DFT results

## subsurface interstitial H under the Si/Ti-terminated C54-TiSi2(131) surface, axes a < b < c, the most weakly bound atom of an adsorbed layer of 9.5 H atoms/nm² (7 per cell), with the others left on the surface, most stable site 2.15 to 4.3 Å deep
RPBE on rescaled rev-vdW-DF2 geometries results
remark: the same calculation in rev-vdW-DF2 missed its lab check on pure metals
energy relative to H on the surface: 0.73 eV

## subsurface H interstitial in RuAl(110) (Al/Ru termination), H coverage 10.5 atoms/nm² (8 per cell), most weakly bound atom at its most stable site 2.15–4.3 Å below the surface, the rest staying adsorbed
r2SCAN+rVV10 on rescaled rev-vdW-DF2 geometries results
remark: the same calculation in rev-vdW-DF2 missed its lab check on pure metals; the slab may have a lower magnetic state
energy relative to H on the surface: 0.93 eV

## subsurface hydrogen occupying an interstitial position in Pd(111), H coverage 10.1 atoms/nm² (6 per cell), most weakly bound atom at its most stable subsurface site within 2.15 Å of the surface, the rest staying adsorbed
RPBE on rescaled rev-vdW-DF2 geometries results
remark: the same calculation in rev-vdW-DF2 missed its lab check on pure metals
energy relative to H on the surface: 0.33 eV

## Si-terminated RhSi(011) (MnP type) with subsurface interstitial H, axes b < a < c, weakest-bound atom of a 10.1 H atoms/nm² adlayer (8 per cell), rest left on the surface, most stable site 2.15–4.3 Å below the surface
BEEF-vdW on rescaled rev-vdW-DF2 geometries results
remark: the same calculation in rev-vdW-DF2 missed its lab check on pure metals
energy relative to H on the surface: 1.12 eV

## subsurface interstitial H under the Ru(10-11) surface, the most weakly bound atom of an adsorbed layer of 10.6 H atoms/nm² (7 per cell), with the others left on the surface, most stable site up to 2.15 Å deep
r2SCAN+rVV10 on rescaled rev-vdW-DF2 geometries results
remark: the same calculation in rev-vdW-DF2 missed its lab check on pure metals
energy relative to H on the surface: 1.08 eV

## subsurface hydrogen occupying an interstitial position in W(110), H coverage 10.5 atoms/nm² (6 per cell), most weakly bound atom at its most stable site 2.15–4.3 Å below the surface, the rest staying adsorbed
RPBE on rescaled rev-vdW-DF2 geometries results
remark: the same calculation in rev-vdW-DF2 missed its lab check on pure metals
energy relative to H on the surface: 1.58 eV